Calculated properties

Within r2SCAN+rVV10, CsRbAu2Se2 (Amm2) is found to have an average partial charge on cesium by Bader partitioning of 0.78 e, an average partial charge on rubidium by Bader partitioning of 0.82 e, an average partial charge on gold by Bader partitioning of -0.17 e and an average partial charge on selenium by Bader partitioning of -0.63 e.

CsNa₂SbCl₆ (No. 146) was studied in r2SCAN+rVV10, where its average partial charge on cesium by Bader partitioning equals 0.88 e, its average partial charge on sodium by Bader partitioning equals 0.88 e, its average partial charge on antimony by Bader partitioning equals 1.70 e and its average partial charge on chlorine by Bader partitioning equals -0.72 e.

Within r²SCAN, Sr₂Zn₅Ge (No. 63) is found to have an average partial charge on strontium by Bader partitioning of 1.35 e, an average partial charge on zinc by Bader partitioning of -0.31 e and an average partial charge on germanium by Bader partitioning of -1.16 e.

USI₃ (No. 74) was studied in r2SCAN+rVV10, where its average partial charge on uranium by Bader partitioning equals 2.05 e, its average partial charge on sulfur by Bader partitioning equals -0.84 e and its average partial charge on iodine by Bader partitioning equals -0.40 e.

Li₂Au (No. 62) was studied in r²SCAN, where its average partial charge on lithium by Bader partitioning equals 0.86 e and its average partial charge on gold by Bader partitioning equals -1.71 e.

Within r²SCAN, CaAg₄As₂ (No. 166) is found to have an average partial charge on calcium by Bader partitioning of 1.45 e, an average partial charge on silver by Bader partitioning of 0.05 e and an average partial charge on arsenic by Bader partitioning of -0.82 e.

natrochalcite-type NaNi₂Mo₂O₁₀H₃ was studied in r2SCAN+U, where its average partial charge on sodium by Bader partitioning equals 0.90 e, its average partial charge on nickel by Bader partitioning equals 1.39 e, its average partial charge on molybdenum by Bader partitioning equals 2.76 e, its average partial charge on oxygen by Bader partitioning equals -1.11 e and its average partial charge on hydrogen by Bader partitioning equals 0.64 e.

Ta3WMo (C2/m) was studied in r²SCAN, where its average partial charge on tantalum by Bader partitioning equals 0.46 e, its average partial charge on tungsten by Bader partitioning equals -0.82 e and its average partial charge on molybdenum by Bader partitioning equals -0.56 e.

MgAuAs (F-43m) was studied in r²SCAN, where its average partial charge on magnesium by Bader partitioning equals 1.65 e, its average partial charge on gold by Bader partitioning equals -1.15 e and its average partial charge on arsenic by Bader partitioning equals -0.50 e.

MoGe₂ (No. 180) was studied in r²SCAN, where its average partial charge on molybdenum by Bader partitioning equals 0.39 e and its average partial charge on germanium by Bader partitioning equals -0.20 e.

C₁₄H₁₀O₅ (No. 15) was studied in r2SCAN+rVV10, where its average partial charge on carbon by Bader partitioning equals 0.30 e, its average partial charge on hydrogen by Bader partitioning equals 0.20 e and its average partial charge on oxygen by Bader partitioning equals -1.23 e.

Within r²SCAN, GdSi₃N₅ (No. 19) is found to have an average partial charge on gadolinium by Bader partitioning of 2.08 e, an average partial charge on silicon by Bader partitioning of 3.19 e and an average partial charge on nitrogen by Bader partitioning of -2.33 e.